Simulation summary

## disordered RuO2 layer on Ru(0001), with 3.8 OH per nm² (a model of ruthenium's native oxide), reaction O-[C4H12NSi]* + Hf(NMe2)4 → O-Hf(NMe2)3* + [C4H12NSi]NMe2 (Hf(NMe2)4 = tetrakis(dimethylamido)hafnium) at a full inhibitor layer of bis(dimethylamino)dimethylsilane (bound by SiMe2(NMe2)2 + H* → SiC4H12N* + C2H7N; 1.9 per nm²), 1.57 nm² cell
rev-vdW-DF2//r²SCAN+rVV10 results
remark: not checked against measurements; from a constrained structure, not a true saddle; its electronic state is in doubt; one patch of a glass that a learned potential made
transition-state energy relative to the separated reactants: 0.57 eV
activation energy Ea referenced to the adsorbed state: 1.27 eV

## pristine Mo(110), reaction Ru(cymene)(chd) → Ru(cymene)* + chd* (Ru(cymene)(chd) = (1,3-cyclohexadiene)(p-cymene)ruthenium), cell footprint 1.12 nm², gas pressure set to 10 Pa
transition-state theory on optB88-vdW//r²SCAN+rVV10 results
remark: r2SCAN+rVV10 missed its lab check on sticking probabilities; a higher saddle may lie on the way; crowded by its periodic images; the adsorbed molecule has a nearly broken bond; with estimated vibrations
common logarithm of the forward reaction rate coefficient (per second, from the adsorbed state) at 250 °C: -7.3

## clean TiN(100), H2 adsorbed on a full inhibitor layer of 1-hexyne (bound by BuCCH → C6H9* + ½ H2; 5.6 per nm²), 1.78 nm² supercell
transition-state theory on optB88-vdW//r²SCAN+rVV10 results
remark: r2SCAN+rVV10 missed its lab check on layers' densities and losses; may be too slow, as its settled product isn't used
Arrhenius activation energy Ea,des for desorption of the intact molecule, T = 250 °C: 0.19 eV
common logarithm of k_des in s⁻¹ for the molecularly adsorbed species leaving intact at 150 °C: 12.4
common logarithm of k_des in s⁻¹ for the molecularly adsorbed species leaving intact at 250 °C: 12.9

## wurtzite-structure (B4) CoO(0001) with 5.7 bridging OH per nm², standing in for the native oxide of cobalt, reaction O-H* + Hf(NMe2)4 → O-Hf(NMe2)3* + HNMe2 (Hf(NMe2)4 = tetrakis(dimethylamido)hafnium) at a full inhibitor layer of butylphosphonic acid (bound by BuPO3H2 → PC4H10O3* + H*; 2.8 per nm²), 1.40 nm² supercell
HSE06-D3(BJ)//r²SCAN+rVV10 results
remark: not checked against measurements; a surface atom is drawn up, over an unknown barrier; an unconfirmed saddle; other bonds change too; the true top may be higher
transition-state energy relative to the separated reactants: -0.85 eV
activation energy Ea referenced to the adsorbed state: 0.16 eV

## a-SiO2 (4.1 OH/nm²), reaction O-H* + NiCp2 → O-Ni(C5H5)* + CpH (NiCp2 = bis(cyclopentadienyl)nickel) at a full inhibitor layer of (dimethylamino)trimethylsilane (bound by SiMe3(NMe2) + H* → SiC3H9* + C2H7N; 2.8 per nm²), cell footprint 1.45 nm², gas pressure set to 10 Pa
transition-state theory on r²SCAN+rVV10 results
remark: not checked against measurements; one patch of a glass that a learned potential made; the slab has a lower form; with estimated vibrations
log10 of the site-normalised net rate (s⁻¹) at 150 °C, parallel reactions not considered: -25.8
log10 of the site-normalised net rate (s⁻¹) at 250 °C, parallel reactions not considered: -20.9
log10 of the site-normalised net rate (s⁻¹) at 350 °C, parallel reactions not considered: -17.5

## product state of O-H* + MoCp2H2 → O-MoH(C5H5)2* + H2 on a-HfO2 at 6.7 OH nm⁻², reaction MoH(C5H5)2* + H2 → MoH2(C5H5)2* + H* (with that H on an atom that held the fragment), 1.19 nm² supercell
rev-vdW-DF2//r²SCAN+rVV10 results
remark: not checked against measurements; one patch of a glass that a learned potential made; the saddle may be that of another motion
transition-state energy relative to the separated reactants: 1.07 eV

## bare C54-TiSi2(001), reaction C5H4N* + H2O → pyridine + OH* at a full inhibitor layer of pyridine (bound by pyridine → C5H4N* + H*; 3.8 per nm²), 1.57 nm² cell, gas at 10 Pa
transition-state theory on rev-vdW-DF2//r²SCAN+rVV10 results
remark: r2SCAN+rVV10 missed its lab check on layers' densities and losses; other bonds change too; the loss may only thin the layer; the slab has a lower form
log10 of the site-normalised net rate (s⁻¹) at 150 °C, parallel reactions not considered: -1.6
log10 of the site-normalised net rate (s⁻¹) at 250 °C, parallel reactions not considered: -1.0
log10 of the site-normalised net rate (s⁻¹) at 350 °C, parallel reactions not considered: -0.6
log10 of the site-normalised net rate (s⁻¹) at 450 °C, parallel reactions not considered: -0.2

## Cu2O(100) with 5.6 bridging OH per nm² (a model of copper's native oxide), carrying the product of CoCp(CO)2 → C7H4CoO2* + H* (by C-H scission), reaction Co(CO)2(C5H4)* + H2 → Co(CO)(C5H4)(H2)* + CO (with the co-reactant's H-H bond parted), 1.43 nm² cell
r²SCAN+rVV10 results
remark: not checked against measurements; a higher saddle may lie on the way; a spin crossing wasn't calculated; an approximate top, which may be no true saddle; its electronic state is in doubt; the precursor's own reaction is doubtful
activation energy Ea referenced to the adsorbed state: 1.75 eV
transition-state energy relative to the separated reactants: 1.65 eV

## bare (010) surface plane of NiSi (Pnma indexing, shortest cell edge along b), reaction Ru(EtCp)2 → C14H17Ru* + H* (by C-H scission; Ru(EtCp)2 = bis(ethylcyclopentadienyl)ruthenium) at a full inhibitor layer of aniline (bound by aniline → C6H6N* + H*; 2.7 per nm²), less one molecule per cell,, cell footprint 1.13 nm², gas pressure set to 10 Pa
transition-state theory on optB88-vdW//r²SCAN+rVV10 results
remark: not checked against measurements; crowded by its periodic images; the slab has a lower form; with estimated vibrations
common logarithm of the forward reaction rate coefficient (per second, from the adsorbed state) at 250 °C: 0.8

## silicon (100)-(2×1) surface in which every dimer carries one OH group and one hydrogen atom (OH always on the same side of the row), MoCl5 adsorbed on a full inhibitor layer of (dimethylamino)trimethylsilane (bound by SiMe3(NMe2) + H* → SiC3H9* + C2H7N; 3.4 per nm²), less one molecule per cell,, 1.18 nm² supercell
transition-state theory on optB88-vdW//r²SCAN+rVV10 results
remark: not checked against measurements; an electron may have moved between the precursor and the surface; with estimated vibrations
Arrhenius activation energy Ea,des for desorption of the intact molecule, T = 400 °C: 1.19 eV
common logarithm of k_des in s⁻¹ for the molecularly adsorbed species leaving intact at 250 °C: 4.9
common logarithm of k_des in s⁻¹ for the molecularly adsorbed species leaving intact at 400 °C: 7.5
common logarithm of k_des in s⁻¹ for the molecularly adsorbed species leaving intact at 550 °C: 9.1

## La2O3(0001) (hexagonal, hydroxylated, 10.0 OH/nm²), MoO2Cl2 adsorbed on a full inhibitor layer of butanethiol (bound by BuSH + OH* → C4H9S* + H2O; 5.8 per nm²), less one molecule per cell,, 1.20 nm² supercell
r²SCAN+rVV10 results
remark: the slab has a lower form; the surface has many forms, and lower ones may exist
shortest distance from the molecule's O to an inhibitor's H: 2.47 angstrom
height of the precursor Mo atom above the topmost heavy atom of the undisturbed layer: 0.7 angstrom
net charge of the adsorbed molecule by Bader charge analysis: -0.01 e

## amorphous WO3 with 4.1 × 10¹⁴ OH/cm² (model of W native oxide), reaction O-H* + HfCl4 → O-HfCl3* + HCl at a full inhibitor layer of trimethoxy(propyl)silane (bound by Si(nPr)(OMe)3 + H* → SiC5H13O2* + CH4O; 2.0 per nm²), less one molecule per cell,, cell footprint 1.46 nm², gas pressure set to 10 Pa
transition-state theory on r²SCAN+rVV10 results
remark: not checked against measurements; one patch of a glass that a learned potential made; other bonds change too; with estimated vibrations
kB T² d ln k_des/dT for the gaseous product at 250 °C: 0.37 eV
log10(ν_des / s⁻¹) of the gaseous product at 250 °C: 15.9
lg(k_des/s⁻¹) for gaseous product desorption, T = 250 °C: 12.3

## a-MoO3 with 4.1 OH/nm² (Mo native oxide model), reaction O-H* + HfCl4 → O-HfCl3* + HCl at a full inhibitor layer of ethanol (bound by EtOH + OH* → C2H5O* + H2O; 3.4 per nm²), 1.46 nm² supercell
r²SCAN+rVV10 results
remark: not checked against measurements; from a constrained structure, not a true saddle; one patch of a glass that a learned potential made
transition-state energy relative to the separated reactants: -0.66 eV
activation energy Ea referenced to the adsorbed state: 1.08 eV
ΔE‡ shift of the TS level by the inhibitor (inhibited − uninhibited, best site on each): 0.02 eV

## pristine Cu(111), reaction Ru(EtCp)(dmpd) → C14H19Ru* + H* (by C-H scission; Ru(EtCp)(dmpd) = (2,4-dimethylpentadienyl)(ethylcyclopentadienyl)ruthenium) at a full inhibitor layer of acetylacetone (enol) (bound by Hacac → C5H7O2* + ½ H2; 2.7 per nm²), less one molecule per cell,, cell footprint 1.48 nm², gas pressure set to 10 Pa
transition-state theory on optB88-vdW//r²SCAN+rVV10 results
remark: not checked against measurements; assumes that the H is carried off; the inhibitors move aside, over an unknown barrier; with estimated vibrations
log10 of the site-normalised net rate (s⁻¹) at 150 °C, parallel reactions not considered: -5.2
log10 of the site-normalised net rate (s⁻¹) at 250 °C, parallel reactions not considered: -4.3
log10 of the site-normalised net rate (s⁻¹) at 350 °C, parallel reactions not considered: -3.8

## β-Si3N4(0001) with 6.0 Si-H and 6.0 NH per nm², reaction N-H* + Ru(EtCp)2 → N-Ru(EtCp)* + EtCpH (Ru(EtCp)2 = bis(ethylcyclopentadienyl)ruthenium), 1.50 nm² cell
r²SCAN+rVV10 results
remark: other bonds change too
product-state length of the newly formed Ru–N bond: 1.98 angstrom

## pristine Co(0001), reaction CoCp(CO)2 → Co(C5H5)(CO)* + CO* (CoCp(CO)2 = dicarbonyl(cyclopentadienyl)cobalt) at a full inhibitor layer of (dimethylamino)trimethylsilane (bound by SiMe3(NMe2) → SiC5H14N* + ½ H2; 2.0 per nm²), less one molecule per cell,, 1.47 nm² supercell
r²SCAN+rVV10 results
shorter reacting Co-C distance at the transition state: 1.91 angstrom
longer of the two Co-C distances involved in the reaction at the transition state: 2.35 angstrom
reacting Co···Co separation at the saddle point: 2.40 angstrom

## (2×1)-O/W(110) with 1/2 ML of O at 3-fold sites, reaction Ru(tmm)(CO)3 → Ru(tmm)(CO)2* + CO* (Ru(tmm)(CO)3 = tricarbonyl(trimethylenemethane)ruthenium), cell footprint 1.13 nm², gas pressure set to 10 Pa
transition-state theory on rev-vdW-DF2//r²SCAN+rVV10 results
remark: this method missed its lab check on sticking probabilities; a lower path may exist; a lower, reacted state exists; the saddle may be that of another motion
log10 kr (reverse reaction, kr in s⁻¹) at 250 °C: 8.4

## pristine Ru(0001), tricarbonyl(trimethylenemethane)ruthenium adsorbed on a full inhibitor layer of (dimethylamino)dimethyl(3,3,3-trifluoropropyl)silane (bound by SiMe2(C2H4CF3)(NMe2) → SiC7H15NF3* + ½ H2; 1.9 per nm²), less one molecule per cell,, 1.57 nm² supercell
transition-state theory on r²SCAN+rVV10 results
remark: not checked against measurements; with estimated vibrations
Arrhenius activation energy Ea,des for desorption of the intact molecule, T = 250 °C: 1.30 eV
log10 of the pre-exponential factor for molecular desorption in s⁻¹ at 250 °C: 18.2
common logarithm of k_des in s⁻¹ for the molecularly adsorbed species leaving intact at 150 °C: 2.7
common logarithm of k_des in s⁻¹ for the molecularly adsorbed species leaving intact at 250 °C: 5.7
common logarithm of k_des in s⁻¹ for the molecularly adsorbed species leaving intact at 350 °C: 7.7

## pristine Pt(111), reaction Ru(tmm)(CO)3 → Ru(tmm)(CO)2* + CO* (Ru(tmm)(CO)3 = tricarbonyl(trimethylenemethane)ruthenium) at a full inhibitor layer of 3-hexyne (bound by hexyne → C6H9* + ½ H2; 3.0 per nm²), less one molecule per cell,, cell footprint 1.67 nm², gas pressure set to 10 Pa
transition-state theory on optB88-vdW//r²SCAN+rVV10 results
remark: not checked against measurements; from a constrained structure, not a true saddle; the top may be a constrained point on the way into the layer; with estimated vibrations
log10 kr (reverse reaction, kr in s⁻¹) at 250 °C: 5.7
base-10 logarithm of the per-site forward rate in s⁻¹ at 250 °C, assuming no reverse reaction: 1.1

## amorphous Al2O3 with 7.2 OH per nm², Mo(CO)6 adsorbed on a full inhibitor layer of octylphosphonic acid (bound by OctPO3H2 → OctPO3H2*; 4.5 per nm²), 1.11 nm² cell
rev-vdW-DF2//r²SCAN+rVV10 results
remark: not checked against measurements; one patch of a glass that a learned potential made; the reference layer relaxed to a lower form; the slab has a lower form
adsorption energy for molecular (undissociated) adsorption, negative if favorable: -0.43 eV

## amorphous TiO2 with 4.1 OH per nm², carrying the product of O-H* + Mo(MeCp)(CO)2(NO) → O-Mo(CO)2(NO)* + MeCpH, reaction Mo(CO)2(NO)* + H2 → Mo(CO)(NO)(H2)* + CO, 1.46 nm² supercell
r²SCAN+rVV10 results
remark: one patch of a glass that a learned potential made
Mo–H separation at the saddle point for the bond that forms: 1.97 angstrom
dTS(Mo–C) of the bond cleaved in the reaction: 3.00 angstrom
lower bound on the imaginary frequency along the reaction coordinate at the transition state: 293 cm⁻¹

## hydroxylated m-ZrO2(-111) surface (4.5 bridging OH/nm²), reaction [C4H10O3P]H* + Hf(NMe2)4 → [C4H10O3P]Hf(NMe2)3* + HNMe2 (Hf(NMe2)4 = tetrakis(dimethylamido)hafnium) at a full inhibitor layer of butylphosphonic acid (bound by BuPO3H2 + OH* → PC4H10O3* + H2O; 4.5 per nm²), less one molecule per cell,, cell footprint 1.33 nm², gas pressure set to 10 Pa
transition-state theory on optB88-vdW//r²SCAN+rVV10 results
remark: not checked against measurements; the reference layer relaxed to a lower form; the top may be a constrained point on the way into the layer; with estimated vibrations
activation energy for reaction out of the adsorbed state from the Arrhenius equation at 250 °C: 0.12 eV
common logarithm of the forward reaction rate coefficient (per second, from the adsorbed state) at 250 °C: 10.0
log10 γ (γ = reaction probability per collision) at 250 °C: -0.1

## uncovered TiN(100) compared with amorphous HfO2 having an OH density of 6.7 nm⁻², initial uptake of tris(cyclopentadienyl)lanthanum with no inhibitor, precursor supplied at 10 Pa
transition-state theory on optB88-vdW//r²SCAN+rVV10 (no better than guessing on published processes) results
remark: r2SCAN+rVV10 missed its lab check on sticking probabilities; first steps on ideal surfaces, not a film's selectivity; one patch of a glass that a learned potential made; the limits are for a further step that takes 1 s or no time; this approach missed its lab check on selectivity; uptake on TiN(100) may be too high
lower bound on log10 of the TiN(100):HfO2 uptake-rate ratio at 150 °C: -2.8
lower bound on log10 of the TiN(100):HfO2 uptake-rate ratio at 250 °C: -3.2
lower bound on log10 of the TiN(100):HfO2 uptake-rate ratio at 350 °C: -3.4
upper limit of log10 of the uptake rate on TiN(100) over that on HfO2 at 150 °C: 0.0
upper limit of log10 of the uptake rate on TiN(100) over that on HfO2 at 250 °C: 0.0
upper limit of log10 of the uptake rate on TiN(100) over that on HfO2 at 350 °C: 0.0

## a-Si2N2O with mixed termination (1.7 NH2 + 3.4 OH + 3.4 NH per nm²), reaction O-H* + Hf(MeCp)2Me(OMe) → O-Hf(MeCp)2(OMe)* + CH4 (Hf(MeCp)2Me(OMe) = methoxo(methyl)bis(methylcyclopentadienyl)hafnium), cell footprint 1.18 nm², gas pressure set to 10 Pa
transition-state theory on HSE06-D3(BJ)//r²SCAN+rVV10 results
remark: r2SCAN+rVV10 missed its lab check on sticking probabilities; its edge-sharing tetrahedra may be unusually reactive; one patch of a glass that a learned potential made; the slab has a lower form; with estimated vibrations
common logarithm of the forward reaction rate coefficient (per second, from the adsorbed state) at 250 °C: 1.8